DFT results

Compound, Symmetry, Functional, Remark, Theoretical reach of empty surface states into the gap [eV], Theoretical reach of filled surface states into the gap [eV], Theoretical part of the gap that surface states fill [eV]
cadmium diphosphide (CdP2), Pna21, a search for surface states (r2SCAN), -, 0.00, 0.00, 0.00
AgSbSe, Pnma, a search for surface states (r2SCAN+rVV10), -, 0.00, 0.00, 0.00
lanthanum metaphosphate (LaP3O9), C2221, a search for surface states (r2SCAN), -, 0.59, 0.54, 1.13
Hg3BeSe4, I-42m, a search for surface states (r2SCAN+rVV10), may differ on a face or cut of like energy, 0.00, 0.00, 0.00